With DFT-PBEsol, we obtain for Na5Ge2 (#166) a B0 of 20 GPa.

Calculations on Sr4SnSe5 (#166) with DFT-PBEsol yield a B0 of 47 GPa.

Calculations on Nb4Mn (#87) with PET-OMat-S (machine-learned potential) yield a B0 of 178 GPa.

Calculations on Ga3Al2PAs4 (#160) with GFN1-xTB (tight binding) yield a B0 of 63 GPa.

With PET-MAD-S 1.6 (machine-learned potential), we obtain for NbRh2Zn (P4/mmm) a B0 of 196 GPa.

With PET-OMAD-S (machine-learned potential), we obtain for BVO4 (#141) a B0 of 271 GPa.

Calculations on In3AlN3Sb (#8) with PET-OMat-S (machine-learned potential) yield a B0 of 91 GPa.

Calculations on MgCu2GeTeSe3 (Cm) with DFT-PBEsol yield a B0 of 60 GPa.